DFT results

Within r2SCAN, a nearest-neighbor C_O–Mg_Zr pair in baddeleyite (ZrO2) (defect charge -2, O site with CN = 3, host d(O–Zr) = 2.05–2.16 Å) is found to have a Bader charge of O (one atom 2.1 Å from the defect's centre) of -1.41 e, a Bader charge of Zr (one atom 2.2 Å from the defect's centre) of 2.52 e, a Bader charge of O (one atom 2.2 Å from the defect's centre) of -1.34 e, a Bader charge of Zr (one atom 2.3 Å from the defect's centre) of 2.44 e, a Bader charge of O (one atom 2.5 Å from the defect's centre) of -1.35 e and a Bader charge of O (one atom 2.7 Å from the defect's centre) of -1.35 e.
An O atom (bonded to H and C, and to Hf of the surface; donating an H bond to O) of intact adsorbed iPrOH on fluorine-terminated m-HfO2(001) with a bridging F density of 7.6 nm⁻² (areal coverage of 0.95 per square nanometer) was studied in r²SCAN on r²SCAN+rVV10 geometries (remark: one of several forms of this termination; the surface is metastable, as it has a lower form), where its Bader charge of O (ground state) equals -1.25 e, its Bader charge of O (with the core hole, counting its charge) equals -0.95 e and its adsorbate's gain of Bader electrons with the core hole (which overstates the charge transfer) equals 0.17.
Within r2SCAN, a nearest-neighbor Ge_Al–Hf_Al pair in α-Al2O3 [No. 167] (net charge -2 e) is found to have a Bader charge of O (mean over 3 atoms 6.1 Å from the defect's centre) of -1.66 e.
A surface O atom (bonded to 3 La, and to Si of the adsorbate; 0.5 Å above the adsorbate-free surface's top heavy atom) beside reacted Si2H6 (split into SiH3 (on O) and SiH3 (on La)) on clean (0001) surface of hexagonal La2O3 (areal coverage of 0.83 per square nanometer) was studied in r²SCAN on r²SCAN+rVV10 geometries (remark: other products may be lower; a little less sure, as it converged slowly), where its Bader charge of O (with the core hole, counting its charge) equals -0.92 e.